crystal & symmetry & functional & result \\
\hline
SrScPO & Pmc21 & r2SCAN+SOC & spin-splitting energy ΔE (VB) 0.00 meV; valence-band spin-splitting constant 0.09 eV Å; conduction-band spin splitting 0.00 meV \\
C$_{18}$H$_{28}$N$_4$O$_8$ & P$\bar{1}$ & r2SCAN+SOC & spin-splitting energy ΔE (VB) 0.00 meV; valence-band spin-splitting constant 0.00 eV Å; conduction-band spin splitting 0.00 meV; k-linear conduction-band spin-splitting coefficient 0.00 eV Å \\
Cs3LiTi7O16 & P1 & r2SCAN+SOC & spin-splitting energy ΔE (VB) 0.00 meV; conduction-band spin splitting 18 meV \\
Cl6 Hf1 Hg3 Se2 & P$\bar{3}$m1 & r2SCAN+SOC & spin-splitting energy ΔE (VB) 0.00 meV; valence-band spin-splitting constant 0.00 eV Å; conduction-band spin splitting 0.00 meV; k-linear conduction-band spin-splitting coefficient 0.00 eV Å \\
Ac1 Br6 Na2 Tl1 & R3 & r2SCAN+SOC & spin-splitting energy ΔE (VB) 11 meV; valence-band spin-splitting constant 0.09 eV Å; conduction-band spin splitting 120 meV; k-linear conduction-band spin-splitting coefficient 0.54 eV Å \\
Br1 Cl2 Na7 O2 & I4/mmm & r2SCAN+SOC & spin-splitting energy ΔE (VB) 0.00 meV; valence-band spin-splitting constant 0.00 eV Å; conduction-band spin splitting 0.00 meV; k-linear conduction-band spin-splitting coefficient 0.00 eV Å \\
Br2 Ca1 Cl2 Fr2 & I4/mmm & r2SCAN+SOC & spin-splitting energy ΔE (VB) 0.00 meV; valence-band spin-splitting constant 0.00 eV Å; conduction-band spin splitting 0.00 meV; k-linear conduction-band spin-splitting coefficient 0.00 eV Å \\
Ag1 K1 O8 S2 & P$\bar{1}$ & r2SCAN+SOC & spin-splitting energy ΔE (VB) 0.00 meV; valence-band spin-splitting constant 0.00 eV Å; conduction-band spin splitting 0.00 meV; k-linear conduction-band spin-splitting coefficient 0.00 eV Å \\